* Si migration along O-Si⁴⁺-O in amorphous SiO2 under +1.5% strain (model E, around site 25, Si-O-Si angles 120° and 124°): HSE06 energy change in the hop 0.520 eV, migration barrier 1.63 eV